First-principles data

PBEsol gives tetragonal Ba2Ag3ZnAl4 intermetallic (space group #115) a lattice constant a of 4.542 Å and a lattice constant c of 10.96 Å. PBEsol gives monoclinic Pb2GeSe3 (space group #12) a lattice constant a of 7.251 Å, a lattice constant b of 12.63 Å, a lattice constant c of 4.164 Å, a density of 7.700 g/cm³, a mean distance to the nearest neighbour of 2.894 Å and a mean distance from Se to its 6 nearest neighbours of 2.967 Å. Experiment gives GeI2 (P63mc) c = 13.33 Å (Cd(OH)Cl type (C27)). r2SCAN+rVV10 predicts that GeI2 (space group P63mc) has a lattice constant a of 4.221 Å and a lattice constant c of 13.82 Å. PBEsol gives triclinic TiMgSiO5 (space group #1) a lattice constant a of 5.156 Å, a lattice constant b of 5.391 Å and a lattice constant c of 6.961 Å.